First-principles data

crystal  symmetry  method  result
Ca3Y3Pd4  Amm2  r²SCAN  reflectance at 450 nm 45 %; reflectance at 550 nm 56 %; reflectance at 633 nm 57 %; reflectance at 650 nm 58 %
Nb2Te4Ti  C2/m  r²SCAN  V/N 25 Å³/atom
AgZn4  Immm  r²SCAN  DOS(EF) 0.25 per eV per atom
CuRhY2  P4/mmm  r²SCAN  real part of the dielectric function at 633 nm -5.0; absorptive part ε2 of the complex permittivity for 633 nm light 10
CaZn3Zr2  P4/mmm  r²SCAN  ρ × λ (worst axis) 56.3 ×10⁻¹⁶ Ω m²
Ba2Sn3  Cmce  r²SCAN  computed Eg^SOC 0.00 eV
MnScSi2Zr  C2/m  r²SCAN  elastic stiffness C11 221 GPa; elastic stiffness C12 73.1 GPa; elastic stiffness C13 51.6 GPa; elastic stiffness C22 215 GPa; elastic stiffness C23 69.4 GPa; elastic stiffness C33 248 GPa
InO4W  P21/c  r²SCAN+U  W-projected spin moment magnitude from a calculation with spin-orbit coupling 0.46 Bohr magnetons